## RbNiSbF6 in #143
r²SCAN+U results
effective mass of electrons: 7.80 m_0

## Ca2Pt3 in Cmce
r2SCAN results
EFG tensor eigenvalue Vzz for Ca: -1.93 ×10²¹ V/m²
EFG asymmetry parameter η at the Ca site: 0.10
magnitude of CQ(Ca): 1.90 MHz
highest nuclear quadrupole resonance frequency of calcium: 0.407 MHz

## Fe3Zn4 in P63/m
r2SCAN results
DOS at EF: 0.41 per eV per atom

## VRuGe in #164
r2SCAN results
magnitude of CQ(Ge): 3.27 MHz
highest nuclear quadrupole resonance frequency of germanium: 0.544 MHz

## NiGaAl4 in #141
r2SCAN results
Ni-3d N(EF) per eV per Ni atom: 0.10
Ga-4s N(EF) per eV per Ga atom: 0.020
Ga-4p N(EF) per eV per Ga atom: 0.28
Al-3p N(EF) per eV per Al atom: 0.19

## AgAuZnGa in F-43m
r2SCAN results
average atomic basin volume of silver from Bader analysis: 17.0 Å³
average atomic basin volume of gold from Bader analysis: 21.2 Å³
average atomic basin volume of zinc from Bader analysis: 12.3 Å³
average atomic basin volume of gallium from Bader analysis: 13.9 Å³

## Ti3TaIr12 in #123
r2SCAN results
imaginary part of the dielectric constant due to interband transitions at 0.5 eV: 36
imaginary part of the dielectric constant due to interband transitions at 0.75 eV: 25
imaginary part of the dielectric constant due to interband transitions at 1 eV: 27
imaginary part of the dielectric constant due to interband transitions at 1.25 eV: 42
imaginary part of the dielectric constant due to interband transitions at 1.5 eV: 22
imaginary part of the dielectric constant due to interband transitions at 2 eV: 36

## CaLaRhPd in Amm2
r2SCAN results
imaginary part of the dielectric constant due to interband transitions at 3 eV: 12
imaginary part of the dielectric constant due to interband transitions at 5 eV: 6.0